## non-crystalline HfO2 bearing 6.7 OH nm⁻², then with Cl in place of OH at 6.7 nm⁻², recoil ejection of HfCl from the surface, centre-of-mass kick of 15.26 eV on HfCl along the outward normal, anchored by 2 Hf-O and 3 Hf-Cl bonds, Hf 2.37 Å under the highest atom, 1.19 nm² cell, 0 K, one trajectory, fragment defined as the kicked atoms plus attached ligands, excluding any that came off
r2SCAN molecular dynamics results
remark: a learned potential made the glass
decelerating force on the departing fragment at 15.14 fs: 5.31 eV/Å
decelerating force on the departing fragment at 31.43 fs: 7.04 eV/Å
decelerating force on the departing fragment at 48.28 fs: 6.57 eV/Å
decelerating force on the departing fragment at 68.64 fs: 3.08 eV/Å
decelerating force on the departing fragment at 95.64 fs: 2.19 eV/Å
decelerating force on the departing fragment at 126.54 fs: -0.09 eV/Å

## (101) surface of α-cristobalite SiO2 with 4.9 Q³ silanols per nm², reaction O-SiH2I* + H2O2 → O-SiHI(OH)* + H2O (oxidant's insertion; following O-H* + SiH2I2 → O-SiH2I* + HI; the grafted Si is bonded to one O of the surface), A_cell = 1.63 nm²
r2SCAN+rVV10 results
remark: other bonds change too
zero-point vibrational energy (ZPVE) correction to the barrier from the adsorbed state: -0.09 eV
ΔZPE‡ relative to the separated reactants: -0.02 eV
reaction zero-point energy change ΔZPE (infinitely separated reactants to infinitely separated products): 0.05 eV